Calculated properties

Task: estimate the r2SCAN ΔSCF on r2SCAN+rVV10 geometries result for an N atom (bonded to 2 C and W, and to Si of the surface; one of 2 alike) of intact adsorbed W(NtBu)2(NMe2)2 on NiSi(010) (clean surface, Pnma indexing, b = shortest axis) (surface coverage 0.44 nm⁻²) (remark: not checked against measurements; the thin slab distorts; the surface is metastable, as it has a lower form; partly dissociated, with a bond stretched by over 18%).
Answer: core-level N 1s binding-energy shift (relative to N bonded to 2 C and W in gaseous W(NtBu)2(NMe2)2, after adding the adsorbate-free surface's work function) 0.57 eV, initial-state part of the N 1s shift (relative to N bonded to 2 C and W in gaseous W(NtBu)2(NMe2)2, after adding the adsorbate-free surface's work function) 2.42 eV and final-state (screening) part of the N 1s shift (relative to N bonded to 2 C and W in gaseous W(NtBu)2(NMe2)2, after adding the adsorbate-free surface's work function) -1.85 eV

Task: estimate the transition-state theory on rev-vdW-DF2//r2SCAN+rVV10 result for the etch step *NbOF + *F → NbOF2(g) (the Nb is an adatom, and takes F from the terrace) on Nb(110) with 7.3 F per nm² on its terrace (1.23 nm² cell) (remark: not checked against measurements; a higher saddle may lie on the way; a structure isn't fully relaxed; its electronic state is in doubt; the products lie above the transition state).
Answer: base-10 logarithm of the rate constant over the barrier, in s⁻¹, at 25 °C 5.7, base-10 logarithm of the rate constant over the barrier, in s⁻¹, at 250 °C 9.2 and base-10 logarithm of the rate constant over the barrier, in s⁻¹, at 600 °C 11.0

Task: estimate the r2SCAN+rVV10 result for a surface Hf atom (bonded to 6 O, and to O of the adsorbate; 1.5 Å below the adsorbate-free surface's top heavy atom) beside the adsorbed product of the step O-H* + O-MoO2Cl* → (O)2MoO2* + HCl (earlier: MoO2Cl2 binds at O-H and loses Cl as HCl) on OH-terminated m-HfO2(-111) (terminal OH: 2.3 nm⁻², bridging OH: 2.3 nm⁻²) (surface coverage 0.76 nm⁻²) (remark: the product may have lower forms).
Answer: distance from Hf to its nearest bonded O neighbour 2.09 Å, distance from Hf to its farthest bonded O neighbor 2.23 Å and length of the Hf-O bond to the adsorbed species 2.09 Å

Q: What does PBEsol give for O diffusion along the Σ5 (210)[001] symmetric tilt grain boundary in bcc Mo (remark: the same calculation in r2SCAN missed its lab check; the path in the bulk is nearly flat, and its top is unsure)?
A: The change in diffusion activation energy from bulk to boundary (direction of lowest activation energy) is 0.71 eV.

Task: estimate the HSE06 result for an indium–vacancy defect pair (InGa–VGa) in monoclinic Ga2O3 (charge -2, spin 1/2, on the Ga site with 4 O at a mean 1.84 Å and the Ga site with 6 O at a mean 2.00 Å, about Cs symmetry, nucleus: Ga with 4 O at 1.83 to 1.87 Å, 4.29 Å from the atom with the most spin) (remark: the isotropic part lacks core polarization).
Answer: ⁶⁹Ga A-tensor eigenvalue of least magnitude -3.40 MHz, ⁶⁹Ga A-tensor eigenvalue of intermediate magnitude -4.51 MHz and largest-magnitude principal value of the ⁶⁹Ga hyperfine tensor -4.55 MHz

Task: estimate the r2SCAN molecular dynamics result for one impact of a neutral 75 eV Ar atom on pristine ruthenium (0001) surface (0° incidence, aimed 0.1 Å from the midpoint of the widest opening between the uppermost atoms, line of flight 1.46 Å from a top-layer Ru atom and 1.58 Å from a second top-layer Ru atom, T_slab = 0 K) (remark: one trajectory, not a mean).
Answer: outgoing kinetic energy of the scattered argon projectile 8.80 eV, E_out/Ein for reflected Ar 11.7 %, θf (scattered Ar, from normal) 5 ° and total scattering angle of reflected Ar with respect to the incident beam direction 175 °

Q: What does r2SCAN give for ordered Cr-for-W substitution (1 per 16 W sites) in W (Im-3m, #229) (W15Cr (Pm-3m), neutral cell, [100] uniaxial tension with lateral and shear stresses relaxed) (remark: run without spin, though a magnetic state lies lower at the highest stress)?
A: The ΔV/V0 at 1% tensile strain is 0.5 %, the ΔV/V0 at 2.5% tensile strain is 1.1 %, the ΔV/V0 at 5% tensile strain is 2.2 %, the ΔV/V0 at 7.5% tensile strain is 3.3 %, the ΔV/V0 at 10% tensile strain is 4.1 % and the ΔV/V0 at 12.5% tensile strain is 4.7 %.

Task: estimate the r2SCAN result for gallium diffusion by exchange with a vacancy in orthorhombic Ir1 Si1 (Pnma, #62) (Si-site species + V_Si pair, cell setting with b < a < c).
Answer: Bader atomic charge of gallium in the transition-state configuration 0.67 e, local magnetic moment on Ga in the transition state 0 Bohr magnetons, relaxation volume at the saddle point 0.9 Å^3, shortest Ga-Si interatomic distance at the saddle point 2.41 Å and shortest Ga-Ir interatomic distance at the saddle point 2.44 Å

Q: What does PBE0-D3(BJ) on r2SCAN+rVV10 geometries give for one Ne atom in amorphous MgAl2O4 (at one cell's bottleneck, in a ring of 4 Al, 1 Mg and 5 O atoms, centred 1.38 Å from the nearest atom of the undisturbed glass, closest contact Ne to O 2.18 Å) (remark: not checked against measurements; a learned potential made the glass; bonds of the glass change)?
A: The permeation activation energy EP (maximum along the most favorable pathway through the glass, measured from the free gas) is 2.70 eV and the diffusion barrier (highest point on the lowest-barrier path through the glass, relative to the lowest-energy site) is 2.05 eV.

Task: estimate the r2SCAN+rVV10 result for a bilayer of α-In2Se3-type Al2Se3 (fourfold side up) on α-In2Se3-type Al2Se3 (fourfold side down) midway between AbBcA BaCcB and AbBcA CbAaC stacking (site order: bottom to top, uppercase = anion) (remark: not checked against measurements).
Answer: stacking energy with respect to AbBcA BaCcB 13.83 meV per unit cell and vdW gap d_vdW (atomic plane to atomic plane) 3.446 Å

Task: estimate the r2SCAN result for a cadmium–nitrogen defect pair (CdIn–NP) in cubic InP (F-43m, #216) (charge -1, C3v symmetry, local vibrational mode: the highest of 2, 2-fold degenerate).
Answer: isotopic shift in harmonic frequency on replacing the defect's ¹⁴N with ¹⁵N -15.2 cm-1

Q: What does RPBE//rev-vdW-DF2 give for CHC(C)OH(ads) → CHC(C)O(ads) + H(ads) on the Ir(100) surface (remark: not checked against measurements)?
A: The ΔE_rxn (species adsorbed separately) is -0.14 eV.

Q: What does G0W0@ωB97X-D3(BJ)//ωB97X-D3(BJ) give for gaseous [GaBr3]2 (name: gallium tribromide dimer) (remark: not checked against measurements)?
A: The BE of occupied level 2 (levels counted from the highest, degeneracies grouped) is 11.1 eV, the BE of occupied level 3 (levels counted from the highest, degeneracies grouped) is 11.2 eV, the BE of occupied level 4 (levels counted from the highest, degeneracies grouped) is 11.6 eV, the BE of occupied level 5 (levels counted from the highest, degeneracies grouped) is 12.0 eV, the BE of occupied level 6 (levels counted from the highest, degeneracies grouped) is 12.5 eV and the BE of occupied level 7 (levels counted from the highest, degeneracies grouped) is 13.4 eV.

Q: What does r2SCAN+rVV10 on r2SCAN geometries give for the recoil ejection of O from the surface of monolayer of MoS2, then modified (S replaced by 2 O: 2.9 per nm²) (outward normal impulse on an outermost oxygen atom bound to 1 surface molybdenum atom, 1.40 nm² simulation cell at 0 K) (remark: not checked against measurements)?
A: The energy cost of removing a neutral oxygen atom with all atomic positions fixed is 6.38 eV.

Task: estimate the HSE06 ΔSCF on r2SCAN geometries result for a Ga atom (neighbours O at 1.85, 1.93, 1.95 and 2.05 Å; H at 1.65 Å; nearest metal Ga at 2.85 Å; 1.65 Å from the defect) at an O vacancy with two H 4.0 and 5.8 Å away (charge +2; as one H on metal and a hydroxyl; the missing O was bonded to 3 Ga; the metals nearest to the vacant site are Ga at 2.1 Å, Ga at 2.2 Å, Ga at 2.6 Å, Ga at 2.8 Å and Ga at 3.0 Å) in amorphous InGaO_x (In/Ga = 1/5) (remark: not checked against measurements; a learned potential made the glass; includes a lasting rearrangement of the glass; without the cell's charged background, about 0.2 eV higher per unit of positive charge).
Answer: gallium 2p core-level binding energy minus its mean value in the film without defects 0.15 eV

Task: estimate the RPBE//r2SCAN+rVV10 result for the reaction HF(g) → HF(surface, split or whole) on initially bare rutile GeO2(110), after adsorbing 2.8 HF per nm² (1.07 nm² cell) (remark: not checked against measurements; sensitive to the slab's thickness).
Answer: mean reaction energy between zero coverage and this coverage -1.06 eV and incremental reaction energy, averaged from 1.9 per nm² up to this coverage -1.01 eV

Q: What does DD-PBE0 give for F on O's site in amorphous InGaZnO4 (at an O site originally bonded to Ga at 1.91 Å, In at 2.14 Å, In at 2.26 Å, In at 2.33 Å) (remark: a learned potential made the glass; not checked against measurements; one site in one model)?
A: The Fermi level, counted upwards from the conduction band minimum, at which the ion takes two electrons and parts into a neutral O vacancy and a distant ion (charge +1) is 0.65 eV.

Task: estimate the rev-vdW-DF2 result for bond cleavage in SiHCl3* yielding SiCl3* and H* on the Co/Si-terminated (100) facet of CoSi decorated with Si adatoms at 13.7 nm⁻² (1.17 nm² of surface per periodic cell) (remark: this method missed its lab check on clean surfaces' barriers; it binds differently on the clean surface; the clean surface's value is doubtful).
Answer: TS energy shift, covered minus clean surface, gas-referenced 1.41 eV

Task: estimate the result of a mean-field microkinetic model on optB88-vdW//rev-vdW-DF2 (worse than guessing on published processes) for thermal ALD of Ni on Ni(111) from Ni(Me-amd)2, then NH3 (doses: 10 Pa for 2 s then 100 Pa for 10 s, with 5 s purges, Me-amd: N,N'-dimethylacetamidinate) (remark: this model missed its lab check; the model has no sink for the precursor's carbon, so any that stays limits growth; saturation is unsure, as dense layers rebuild the surface; self-limited growth).
Answer: net growth per cycle of nickel at a deposition temperature of 400 °C 3.1 atoms/nm²

Q: What does DD-PBE0 on HSE06 geometries give for a magnesium–silicon defect pair (MgAl–SiAl) in theta-Al2O3 (charge -1, spin 1/2, on the Al site with 4 O at a mean 1.77 Å and the Al site with 6 O at a mean 1.93 Å, about C1 symmetry, nucleus: Si with 4 O at 1.68 to 1.77 Å, part of the defect and with the most spin) (remark: this charge is never the stable one)?
A: The net unpaired spin inside the atomic Voronoi polyhedron is 0.383 electrons.

Q: What does HSE06-D3(BJ)//r2SCAN+rVV10 give for the reaction O-WCl4* + ZnEt2 → O-WEtCl3* + ZnEtCl (ligand swap with a co-reactant; following O-H* + WCl5 → O-WCl4* + HCl; the grafted W is bonded to one O and one OH of the surface) on hydroxylated α-cristobalite SiO2(101) with 4.9 single silanols per nm² (cell cross-section 1.63 nm² parallel to the surface) (remark: not checked against measurements)?
A: The activation energy from the adsorbed state is 0.14 eV, the energy of the transition state above the separated reactants is -0.68 eV, the reverse activation energy from the adsorbed products is 0.98 eV and the ΔE‡_overall, largest rise from any state to a subsequent one, desorption step included is 0.82 eV.

Task: estimate the HSE06 at r2SCAN's lattice result for Si on C's site next to interstitial C in C (Fd-3m) (charge +1, C1 but nearly Cs symmetry, local vibrational mode: the 2nd highest of 3).
Answer: harmonic wavenumber 1648 cm-1

Q: What does r2SCAN give for tetragonal P42/nmc ZrO2 co-doped with Y on 3.12% of cation sites and Cl on 1.56% of anion sites (unstressed, disorder represented by a single Zr31YO63Cl quasirandom cell) (remark: the same calculation in r2SCAN+rVV10 missed its lab check; the tetragonal cell is distorted, and is tetragonal only on average; the cell is held, and may deform if free)?
A: The mean static dielectric constant at fixed strain is 46.0, the lowest principal low-frequency permittivity at constant strain, electronic plus ionic is 19.5, the middle eigenvalue of the static dielectric tensor at fixed strain is 44.5 and the largest principal low-frequency dielectric constant, clamped (fixed strain) is 74.1.

Task: estimate the rev-vdW-DF2 result for the reaction Al(C2H5)(EtCp)* → Al(EtCp)* + C2H5* on Al/Ru-terminated RuAl(110) (remark: this method puts whole depositions too far uphill; an adsorbate's ring lies on the surface, and has nearly left its metal).
Answer: ΔE_rxn (species adsorbed separately) 0.02 eV

Task: estimate the LC-ωPBE-D3(BJ)/SMD//B3LYP-D4 result for the aqueous cleavage of the Si-Si bond of SiH2-SiH2 in the ring SiH2(SiH2)4 (a cluster model of amorphous silicon) by HF (3 additional explicit water molecules, 1 M etchant, direct pathway without adduct formation) (remark: this method missed its lab check; the change with temperature is unreliable).
Answer: log10 of the per-bond transition state theory rate in s⁻¹ at 80 °C in 1 M etchant -6.0

Task: estimate the HSE06+D3(BJ) result for an O vacancy near the interface of amorphous SiO2 on monolayer MoS2 (4.1 Å into the amorphous SiO2 from interface 1, at a site bonded to 2 Si) (remark: one site in one model; includes a wider rearrangement of the stack; this method missed its lab check).
Answer: disproportionation energy U_eff for 2 D^q → D^(q+1) + D^(q−1), q = +1 -2.81 eV

Task: estimate the RPBE//rev-vdW-DF2 result for the reaction AlH2* + CuCl* → AlH2Cl* + Cu* on Al/Cu-terminated η2-CuAl(001) (axes b < c < a) (remark: this method puts whole depositions too far uphill).
Answer: ΔE_rxn (species adsorbed separately) 0.03 eV

Q: What does r2SCAN give for Fe migration by the vacancy mechanism in TiB2 (P6/mmm) (on Ti's site, paired with a vacancy of Ti) (remark: this method missed its lab check; may not be converged with the cell's size)?
A: The Q at fixed vacancy concentration is 5.22 eV.

Q: What does ωB97M-V/SMD//B3LYP-D4 give for the aqueous cleavage of the Si-O bond of Si(OH)2-O in the ring Si(OH)2O(Si(OH)2O) (a cluster model of strained SiO2) by H3PO4 (plus 3 explicit H2O, etchant conc. 1 M, proceeding associatively) (remark: this method missed its lab check)?
A: The Gibbs free energy of the first intermediate (adduct) relative to the separated reactants at 25 °C is -0.6 kJ mol⁻¹ and the G_rel of the product complex (25 °C, reference: infinitely separated reactants) is -78.0 kJ mol⁻¹.

Q: What does r2SCAN give for a Ga atom (neighbours O at 1.80, 1.84, 1.88 and 1.90 Å; nearest metal Ga at 2.87 Å; 1.88 Å from the defect) at an O vacancy (charge +2; the missing O was bonded to 2 Ga and 1 Zn; nearest metals Ga at 1.9 Å, Zn at 2.1 Å, Ga at 2.6 Å, Ga at 3.4 Å and Ga at 3.4 Å) in amorphous In-Ga-Zn oxide (In:Ga:Zn = 1:4:1) (remark: not checked against measurements; a learned potential made the glass; includes a lasting rearrangement of the glass; without the cell's charged background, about 0.2 eV higher per unit of positive charge; with the core hole its sign may differ)?
A: The initial-state Ga 1s core-level binding energy shift relative to the Ga average in the defect-free film is 0.33 eV and the initial-state chemical shift of the Ga 1s XPS binding energy from the same atom's defect-free value is 0.49 eV.

Task: estimate the HISS result for a Si dangling bond (backed by three O) with added OH near the interface of SiO2 on Si(001) (model 2) (within non-crystalline SiO2, 2.6 Å from interface no. 1) (remark: one site in one model; its depth differs with its charge; the site was built around H, so may be tight; a lower structure may be missing; not checked against measurements).
Answer: binding energy (positive if bound) relative to a free OH radical, Fermi level at the VBM of Si 5.98 eV

Q: What does PBE0-D3(BJ) on r2SCAN+rVV10 geometries give for one H2O molecule in boron-doped amorphous silica (4 B per 15 Si, Si30B8O72 supercell) (lowest-energy site in one cell, centered 2.08 Å from the nearest atom of the pristine glass, shortest contact O–B 1.71 Å) (remark: not checked against measurements; the glass is a bond-switching model)?
A: The dissolution energy (referenced to the free gas, negative if favorable) is -0.49 eV.